Calculated properties

[HSE06 on r²SCAN geometries] In-Ga-Zn oxide (amorphous, 2:1:1 metal atomic ratio), O atom (bonded to 2 In, 1 Ga and 1 Zn; 3.45 Å from the defect) at an O vacancy with one H 2.6 Å away (charge -1; as H on metal; the missing O was bonded to 2 In and 2 Zn; the metals nearest to the vacant site are Zn at 1.6 Å, In at 1.9 Å, In at 2.1 Å, Zn at 2.5 Å and Zn at 3.5 Å) (remark: such values missed their lab check; a learned potential made the glass; metals trap two of the electrons, and in HSE06 such forms are almost never as stable as charge +1): ¹⁷O NMR quadrupolar coupling parameter C_Q = -1.41 MHz
[r2SCAN] amorphous In-Ga oxide (In:Ga = 2:1), O atom (bonded to 4 In; 3.37 Å from the defect) at an O vacancy with one H 2.6 Å away (charge -1; as H on metal; the missing O was bonded to 2 In and 1 Ga; the metals nearest to the vacant site are In at 1.4 Å, In at 1.9 Å, Ga at 2.2 Å, In at 3.4 Å and In at 3.4 Å) (remark: not checked against measurements; a learned potential made the glass; metals trap two of the electrons, and in HSE06 such forms are almost never as stable as charge +1; without the cell's charged background, about 0.2 eV higher per unit of positive charge; with the core hole its sign may differ): O 1s binding energy shift without final-state effects, relative to the O average in the defect-free film = -0.20 eV, change in the atom's initial-state O 1s binding energy on introducing the defect = 0.02 eV
[ωB97M-V//ωB97X-D3(BJ)] gaseous Mn(CO)(SMe2), name: carbonyl(dimethyl sulfide)manganese (remark: not checked against measurements; spin-contaminated): adiabatic EA with rearrangement of the anion = 3.26 eV
[DD-PBE0 on HSE06 geometries] theta-Al2O3, V_Al-Hf_Al pair, charge -1, spin 1/2, on the Al site with 4 O at a mean 1.77 Å and the Al site with 6 O at a mean 1.93 Å, about Cs symmetry, nucleus: Al with 6 O at 1.80 to 2.08 Å, part of the defect, 6.32 Å from the atom with the most spin: ²⁷Al quadrupolar coupling constant = -11.1 MHz, N↑ − N↓ in the atom's Voronoi cell = 0.000 electrons
[r²SCAN+rVV10] Ca single atom + 2 V_S (adjacent, both top layer) in free-standing 1H-WS2 monolayer, adsorbed from above, 79-atom sheet supercell: E_HOMO − E_vac (atom side) = -4.53 eV, energy of the lowest unoccupied state referenced to the atom-side vacuum level = -3.93 eV
[RPBE//r²SCAN+rVV10] CdF2 (bulk) (space group Fm-3m), etch reaction CdF2(s) + H2(g) → CdHF(g) + HF(g) (remark: only r2SCAN+rVV10 has a lab check's verdict): energy of the overall reaction per atom removed = 1.43 eV
[PBE0-D3(BJ)/SMD//B3LYP-D4] the aqueous cleavage of the Sc-N bond of ScCl2(H2O)-NHSc(OH)2(H2O) (a cluster model of ScN) by HF with H3O⁺, 3 further explicit waters, etchant at 1 mol/L, its parts already together, a path on which the metal first binds the new group (remark: this method missed its lab check; no saddle was found, so a constrained structure stands in for it; a structure keeps a stray imaginary mode; includes the metal's uptake of water; the metal may hold too few waters; forms with a further bridge, which can be much lower, were left out): Gibbs energy of the Sc–N cleavage transition state (TS2) at 25 °C measured from the reactants at infinite separation = -106.5 kJ mol⁻¹
[ωB97M-V//ωB97X-D3(BJ)] ligand-exchange intermediate for TiF4(g) + SnCl4(g) → TiClF3(g) + SnCl3F(g), singlet spin state, old bonds retained alongside the new (remark: not checked against measurements): ΔH(298 K) relative to separated reactants = 27.9 kJ mol⁻¹
[one-shot HSE06 on r²SCAN+rVV10 orbitals and geometries] free-standing (101) slab of tetragonal (P42/nmc) HfO2 with 6 cation layers, indexed on a 3.6 × 3.6 × 5.2 Å cell, with 2 H2O taken up on each face, doped with 2 Al for Hf and 1 O vacancy per 45 Å² cell, dopants in the second cation layer at the face with the lower vacuum level before doping (remark: the same calculation in r2SCAN+rVV10 missed its lab check; includes the doped film's leaving its phase): E_seg (referenced to the film center, negative if favorable) = -0.065 eV per Al
[HSE06 on r²SCAN geometries] amorphous In-Ga-Zn oxide (In:Ga:Zn = 2:1:3), H atom (neighbours Zn at 1.65 Å (which has 4 O), Zn at 1.68 Å (3 O); nearest O at 2.50 and 2.60 Å) at an O vacancy holding one H (charge -1; as H on metal; the missing O was bonded to 1 In and 3 Zn; nearest metals In at 1.6 Å, Zn at 2.0 Å, Zn at 2.0 Å, Zn at 2.2 Å and Zn at 3.1 Å) (remark: such values missed their lab check, which had only other elements; a learned potential made the glass; it may ionize in a larger cell; metals trap two of the electrons, and in HSE06 such forms are almost never as stable as charge +1; the sign means little, as η is near 1): quadrupolar coupling C_Q(²H) = 0.047 MHz, ηQ = 0.95
[r²SCAN+rVV10] SiMe3(NMe2) adsorbed on α-quartz SiO2(10-10) with 7.6 vicinal silanols per nm², intact molecule, surface coverage 0.76 nm^-2 (remark: at best metastable, as a reacted form is lower in r2SCAN+rVV10): slab deformation energy = 0.60 eV, adsorbate distortion energy = 0.09 eV, ΔE_int of the deformed adsorbate and slab = -1.64 eV, E_ads,nl (nonlocal dispersion part of the adsorption energy) = -0.39 eV
[HSE06 (partly with r²SCAN force constants) + T-matrix and Boltzmann transport] 4H-CSi, point defect Nb_Si, 1×10²⁰ neutral defects per cm³ on Si k sites of the 4H polytype, 1 unpaired electron each (remark: the same calculation in r2SCAN missed its lab check; leaves out scattering by the defect's spin or reorientation; rough, as its electronic state depends on the k-points; the force constants are rough): average inverse phonon lifetime due to defects at 2 THz = 14 ns⁻¹, average inverse phonon lifetime due to defects at 3 THz = 39 ns⁻¹, average inverse phonon lifetime due to defects at 4 THz = 250 ns⁻¹, average inverse phonon lifetime due to defects at 6 THz = 150 ns⁻¹, average inverse phonon lifetime due to defects at 8 THz = 100 ns⁻¹, average inverse phonon lifetime due to defects at 12 THz = 87 ns⁻¹
[r2SCAN] Al3Sc (space group Pm-3m), L12 structure, in uniaxial strain normal to (110), lateral lattice held (remark: not checked against measurements; in r2SCAN an instability sets in before the peak): ideal strength with lateral strains fixed at zero (first peak in true stress) = 16.0 GPa, engineering strain at the peak of the tensile stress–strain curve = 36 %, ideal strength normalized by the longitudinal modulus = 0.076
[LDA + Kubo-Greenwood on PBEsol geometries] CuAl2 (space group I4/mcm), randomly placed W atoms on Al sites, 2.9 per 100 lattice sites, or 4% of the Al sites, atoms at rest, averaged over directions: residual electrical resistivity = 46.6 μΩ-cm, ρ_res/c (c = defect concentration) = 16 μΩ cm per % of sites
[r²SCAN+rVV10//rev-vdW-DF2] reaction SiH3CH3* → SiH2CH3* + H* on Si-terminated IrSi(011) (axes b < a < c) precovered with 2.5 CH2CHCH2 per nm², supercell area of 1.57 nm² (remark: not checked against measurements): ΔE of reaction with adsorbates at infinite separation = -2.35 eV
[HSE06 + one-dimensional multiphonon theory] HfO4Zr (space group Pc, No. 7), H_i-Ta_Hf pair, M_tot = 1 μ_B at q = -1, M_tot = 0 μ_B at q = -2, metastable state at q = -2 (remark: a lower electronic state was found; such values missed their lab check badly, and real capture can be far faster): σn (direct multiphonon, 300 K, q = -1) = 3.7e-18 cm², σn (direct multiphonon, 150 K, q = -1) = 1.1e-19 cm², σn (direct multiphonon, 450 K, q = -1) = 1.7e-17 cm², direct multiphonon rate coefficient for electron capture at T = 300 K into the defect with initial charge q = -1 = 3.2e-11 cm³/s, apparent activation energy for thermally activated electron capture, from σn(T) near 300 K, capture at charge -1 = 0.11 eV